DFT results

crystal; space group; system; functional; phonon frequency below which 50% of the heat is carried for a grain size of 100 nm [cm⁻¹]; phonon frequency below which 90% of the heat is carried for a grain size of 100 nm [cm⁻¹]
Mg6SeS5; #12; for T = 300 K; DFT-r2SCAN; 103; 253
α-dineodymium trisulfide; -; for T = 600 K; DFT-r2SCAN; 58; 134
BiMn(BO3)2; #2; for T = 300 K; r2SCAN+U; 80; 324
SrGaGeH; P3m1; at 600 K; DFT-r2SCAN; 78; 137
AgNiInF6; #163; for T = 300 K; r2SCAN+U; 47; 184
NaBO2; R-3c; at 300 K; DFT-r2SCAN; 72; 203
CaY2Te4; #10; for T = 600 K; r2SCAN+rVV10; 53; 120
2H-AgGaO2; P63/mmc; at 600 K; DFT-r2SCAN; 116; 286
InGeSbO6; P42nm; at 300 K; DFT-r2SCAN; 116; 251
CaMg3O4; #47; for T = 300 K; DFT-r2SCAN; 159; 388
NiCr2S4; #12; for T = 300 K; DFT-r2SCAN; 90; 192
AlCrF6; #148; for T = 300 K; r2SCAN+U; 121; 354
Sr4PtTi3O12; #83; for T = 300 K; DFT-r2SCAN; 160; 352
MgPd2PtO6; #65; for T = 300 K; DFT-r2SCAN; 110; 324
CuAl2O4 (copper(II) aluminate); #8; for T = 300 K; DFT-r2SCAN; 87; 307
NaBeSb; P63/mmc; at 600 K; DFT-r2SCAN; 85; 179